First-principles data

a-InGaZnO (In:Ga:Zn = 5:1:3), In atom (bonded to 6 O; 2.61 Å from the defect) at two interstitial H from a split H2 (charge 0; as one H on metal and a hydroxyl; the metals nearest to either H are Zn at 1.7 Å, Zn at 2.0 Å, In at 2.5 Å, In at 2.6 Å and In at 2.6 Å)
functional: r²SCAN
remark: such values missed their lab check, which had only other elements; a learned potential made the glass; the sign means little, as η is near 1
C_Q (e²qQ/h) of ¹¹⁵In: 163 MHz
electric field gradient asymmetry parameter: 0.92